{"formula": "MgAl2TiO6", "sg": "R3", "xc": "r²SCAN", "remark": "signs depend on the cell's orientation", "Pockels coefficient (r33) [pm/V]": -3.61, "Pockels coefficient (r11) [pm/V]": -2.56, "Pockels coefficient (r22) [pm/V]": 1.10, "Pockels coefficient (r13) [pm/V]": 0.55, "Pockels coefficient (r51) [pm/V]": -0.48, "Pockels coefficient (r41) [pm/V]": -0.32}